Calculations on hexagonal LaCdPb intermetallic (space group P6̄2m) with DFT (r2SCAN) yield a formation energy per atom of -0.54 eV/atom.
With DFT (r2SCAN), we obtain for rhombohedral YMgAl intermetallic (space group R3̄m) a formation energy per atom of -0.33 eV/atom.
With DFT-PBE, we obtain for orthorhombic thulium palladium germanide TmPdGe (space group Pnma) a formation energy per atom of -0.97 eV/atom.
Calculations on orthorhombic Bi₂O₅Se (space group Cmc2₁) with DFT (r2SCAN) yield a formation energy per atom of -1.18 eV/atom. When Bi2O5Se (Aem2) is measured, the formation enthalpy is -902.5 kJ/mol (polycrystal, 298.15 K, solution calorimetry).